Simulation summary

the bcc Mo Σ3[1-10](552)/(112) ATGB was studied in PBEsol (remark: not checked against measurements), where its work of separation equals 4.76 J/m².
the Σ27 (552)[1-10] symmetric tilt grain boundary in fcc Cu was studied in r2SCAN (remark: not checked against measurements), where its work of separation equals 2.66 J/m².
Within PBEsol, CSL Σ3 asymmetric tilt grain boundary (771)/(113), common axis [1-10], in fcc gold (remark: not checked against measurements) is found to have a work of separation of 2.11 J/m².
Within r2SCAN, the Σ37 (743)[-111] symmetric tilt grain boundary in CsCl-type IrAl (remark: not checked against measurements; may depend on the cell's size) is found to have a work of separation of 3.57 J/m².
the Σ29 (423)[11-2] symmetric tilt grain boundary in diamond-cubic C was studied in r2SCAN (remark: not checked against measurements; may not be converged), where its work of separation equals 7.92 J/m².
Within PBEsol, the (21-32) twin–matrix interface in WC-type WC (remark: not checked against measurements) is found to have a work of separation of 5.42 J/m².
the Σ33 [1-10](225) symmetrical tilt grain boundary in face-centered cubic rhodium was studied in r2SCAN (remark: not checked against measurements; a lower structure may exist; the work of separation may be too high; may not be converged), where its work of separation equals 4.36 J/m².
the Sigma 17 (223)[1-10] symmetrical tilt GB in ZrN with the NaCl structure was studied in PBEsol (remark: not checked against measurements; the cut leaves faces that lie above the crystal's plain ones), where its work of separation equals 3.78 J/m².
Within r2SCAN, the TiC (B1) Σ3(55-1)/(117)[1-10] ATGB (remark: not checked against measurements) is found to have a work of separation of 3.69 J/m².
Within RPBE, the metal-to-metal interface of fcc Ir(111) with an interfacial Cl dose of 12.1 × 10¹⁴ at/cm² (listed from the bottom up, close-packed rows parallel, the two leads twinned) (remark: the same calculation in r2SCAN missed its lab check; an idealized interface; a small or negative work is unsure) is found to have a work of separation (at the weakest cut) of 0.00 J/m².
the bcc Mo(110) / 3.1 O atoms per nm² / hcp Ru(0001) junction (listed from the bottom up, matched at 14:15 surface cells, strained by up to 1.4%, each crystal's close-packed rows turned from the last one's by 11°) was studied in RPBE (remark: the same calculation in r2SCAN missed its lab check; an idealized interface), where its work of separation (at the weakest cut) equals 3.15 J/m².
Within r2SCAN, (11-27)[1-100] STGB in hcp Zr (remark: not checked against measurements; r2SCAN puts another bulk phase lower; may depend on the cell's size; the boundary is a wide layer) is found to have a work of separation of 3.11 J/m².
Within PBEsol, the Σ83 (992)[1-10] symmetric tilt grain boundary in bcc Ta (remark: not checked against measurements; may depend on the cell's size) is found to have a work of separation of 4.33 J/m².
the Σ37 (610)[001] symmetric tilt grain boundary in bcc W was studied in RPBE (remark: not checked against measurements), where its work of separation equals 5.26 J/m².
Within RPBE, the Σ11 (113)[1-10] symmetric tilt grain boundary in rock-salt TaC (remark: not checked against measurements) is found to have a work of separation of 3.47 J/m².
a (10-12) twin in TaN (WC prototype) was studied in r2SCAN (remark: not checked against measurements), where its work of separation equals 5.27 J/m².
the (011) twin boundary in C54 TiSi2 (with a the shortest axis and c the longest) was studied in r2SCAN (remark: not checked against measurements), where its work of separation equals 3.71 J/m².
the Σ35 (513)[11-2] symmetric tilt grain boundary in fluorite CoSi2 was studied in r2SCAN (remark: not checked against measurements; may include another fault beside the boundary; a lower structure may exist), where its work of separation equals 3.05 J/m².
Within RPBE, 12.3 S/nm² at the interface of two hcp Ru(0001) crystals (listed from the bottom up, close-packed rows parallel) (remark: the same calculation in r2SCAN missed its lab check; an idealized interface; a small or negative work is unsure) is found to have a work of separation (at the weakest cut) of -0.02 J/m².
the Σ67 (337)[1-10] symmetric tilt grain boundary in fluorite NiSi2 was studied in PBEsol (remark: not checked against measurements; a lower structure may exist; may depend on the cell's size), where its work of separation equals 2.30 J/m².
the Σ43 (335)[1-10] symmetric tilt grain boundary in diamond-cubic Si was studied in PBEsol (remark: not checked against measurements; the cut leaves faces that lie above the crystal's plain ones; may depend on the cell's size), where its work of separation equals 2.70 J/m².
Within HSE06, the (100) twin boundary in monoclinic ZrO2 (remark: not checked against measurements) is found to have a work of separation of 3.19 J/m².
the Σ11 (332)[1-10] symmetric tilt grain boundary in bcc Fe was studied in r2SCAN (remark: not checked against measurements; r2SCAN probably overstates its magnetism), where its work of separation equals 4.09 J/m².
Within PBEsol, the symmetric [1-10] tilt grain boundary on the (112) plane in rutile TiO2 (remark: not checked against measurements; may depend on the cell's size; the cut leaves faces that lie above the crystal's plain ones) is found to have a work of separation of 2.24 J/m².
the Σ13 [001](320) symmetric tilt boundary in CsCl-type RhAl was studied in r2SCAN (remark: not checked against measurements), where its work of separation equals 2.80 J/m².
the L12 Al3Sc(111) / 11.5 C atoms per nm² / L12 Al3Sc(111) junction (listed from the bottom up, close-packed rows parallel, the two leads aligned) was studied in RPBE (remark: the same calculation in r2SCAN missed its lab check; an idealized interface), where its work of separation (at the weakest cut) equals 1.95 J/m².
the Σ31 (7-32)[11-2] symmetric tilt grain boundary in fcc Al was studied in r2SCAN (remark: not checked against measurements), where its work of separation equals 1.67 J/m².
Within RPBE, two MnP-type PtSi(010) electrodes joined by 7.5 Cl atoms per nm² (listed from the bottom up, close-packed rows parallel) (remark: the same calculation in r2SCAN missed its lab check; an idealized interface; the parted faces rebuild; a small or negative work is unsure; a lower structure may exist) is found to have a work of separation (at the weakest cut) of 0.03 J/m².
the (113)[1-10] symmetric tilt grain boundary in C11b WSi2 was studied in r2SCAN (remark: not checked against measurements), where its work of separation equals 3.35 J/m².
two CsCl-type NiAl(110) electrodes joined by 12.1 F atoms per nm² (listed from the bottom up, close-packed rows parallel) was studied in PBEsol (remark: the same calculation in r2SCAN missed its lab check; an idealized interface; the parted faces rebuild; a lower structure may exist), where its work of separation (at the weakest cut) equals 1.16 J/m².
Within PBEsol, the (201) twin boundary in MnP-type NiSi (remark: not checked against measurements) is found to have a work of separation of 3.97 J/m².
the bcc W(110)–fcc Cu(111) heterointerface (interfacial N, Γ = 7 atoms/nm²) (listed from the bottom up, matched at 14:18 surface cells, strained by up to 1.3%, each crystal's close-packed rows turned from the last one's by 6°) was studied in PBEsol (remark: the same calculation in r2SCAN missed its lab check; an idealized interface; a lower structure may exist), where its work of separation (at the weakest cut) equals 2.15 J/m².